Computed values

Task: estimate the HSE06+D3(BJ) result for NbMo₃S₆Se₂ (Pm).
Answer: density of states within about 0.4 eV of the Fermi energy 0.226 states/eV per atom

Q: What does GGA-PBEsol give for substitutional germanium on the antimony site in Ca₃InNSb₂ (Immm) (1 in every 10 substituted)?
A: The density of states within about 0.4 eV of the Fermi energy is 0.270 states/eV per atom.

Task: estimate the HSE06 hybrid DFT result for Ta₂Nb₂Mn (I4/mmm).
Answer: density of states within about 0.4 eV of the Fermi energy 0.706 states/eV per atom

Task: estimate the TM result for Ti₂Rh (I4/mmm).
Answer: density of states within about 0.4 eV of the Fermi energy 0.613 states/eV per atom

Q: What does BEEF-vdW give for a neutral vacant boron site in MgRh₂PdB (P4/mmm) (30-atom simulation cell)?
A: The density of states within about 0.4 eV of the Fermi energy is 0.888 states/eV per atom.

Task: estimate the r2SCAN+SOC result for substitutional indium on the tin site in Zr₅BSn₃ (P6₃/mcm) (1 in every 12 substituted).
Answer: density of states within about 0.4 eV of the Fermi energy 0.593 states/eV per atom

Q: What does HSE06 hybrid DFT give for TaTi2Cr3P3 (Amm2)?
A: The density of states within about 0.4 eV of the Fermi energy is 0.196 states/eV per atom.

Task: estimate the HSE06 hybrid DFT result for neutral interstitial zinc in LaZnGa₃ (I4mm) (25-atom simulation cell).
Answer: density of states within about 0.4 eV of the Fermi energy 0.249 states/eV per atom

Task: estimate the r2SCAN meta-GGA result for Ta2V2N3 (Fmmm).
Answer: density of states within about 0.4 eV of the Fermi energy 0.523 states/eV per atom

Task: estimate the r2SCAN+SOC result for Zr₆TiC₇ (R3̄m).
Answer: density of states within about 0.4 eV of the Fermi energy 0.143 states/eV per atom

Task: estimate the r2SCAN meta-GGA result for TaRh3 (R-3m).
Answer: density of states within about 0.4 eV of the Fermi energy 0.622 states/eV per atom

Task: estimate the GGA-PBEsol result for substitutional zinc on the nickel site in BaNi₂Al₉ (P6/mmm) (1 in every 4 substituted).
Answer: density of states within about 0.4 eV of the Fermi energy 0.408 states/eV per atom

Task: estimate the r2SCAN meta-GGA result for substitutional vanadium on the copper site in infinite-layer CaCuO₂ (1 in every 8 substituted).
Answer: density of states within about 0.4 eV of the Fermi energy 0.154 states/eV per atom, near-EF spin polarization -34.11 %, M_tot per cell 0.279 μ_B and largest on-site spin moment 0.384 μ_B

Task: estimate the r2SCAN-L result for Hf3Rh2In3 (P31m).
Answer: density of states within about 0.4 eV of the Fermi energy 0.449 states/eV per atom

Q: What does r2SCAN meta-GGA give for a neutral Bi-on-Ag antisite (site 2 of 3) in Ca4Ag3Bi8 (P-4m2) (30-atom cell)?
A: The density of states within about 0.4 eV of the Fermi energy is 0.536 states/eV per atom.

Q: What does HSE06 hybrid DFT give for Hf₄ZrCN₄ (I4mm) (remark: doubtful)?
A: The density of states within about 0.4 eV of the Fermi energy is 0.220 states/eV per atom.